Calculated properties

With transition-state theory with Eckart tunneling on PBE0-D3(BJ)//ωB97X-D3(BJ), we obtain for the homogeneous gas reaction in which CuI oxidatively adds NH3 to afford CuH(NH2)I (remark: the same calculation in ωB97M-V missed its lab check on rates; needs a change of spin, so may be far slower; may be far slower at low pressure; the pair may be trapped as a complex; a path in another spin may be far faster) a log10 of the high-pressure rate constant k∞ (cm³ molecule⁻¹ s⁻¹) on the triplet potential energy surface at T = 100 °C of -46.9, a log10 of the high-pressure rate constant k∞ (cm³ molecule⁻¹ s⁻¹) on the triplet potential energy surface at T = 200 °C of -39.6, a log10 of the high-pressure rate constant k∞ (cm³ molecule⁻¹ s⁻¹) on the triplet potential energy surface at T = 300 °C of -34.7 and a log10 of the high-pressure rate constant k∞ (cm³ molecule⁻¹ s⁻¹) on the triplet potential energy surface at T = 400 °C of -31.2.